Formula  Case  Theory  Remark  Average bond length for the stretching mode [Å]  Longitudinal Cartesian force constant between the bonded atoms [eV/Å²]  Length of the H···O hydrogen bond [Å]
hydroxylated (101) face of α-cristobalite SiO2 with 4.9 OH nm⁻² present as single silanols  band of the O-H stretch of hydrogen-bonded OH bonded to Al and Si (one mode per cell) at the reacting site after the step O-SiMe3* + AlMe3 → O-AlMe2* + SiMe4 (earlier: SiMe3(NMe2) binds at O-H and loses NMe2 as HNMe2), A_cell = 1.6 nm²  r2SCAN+rVV10  the product may have lower forms  0.978  42.8  2.15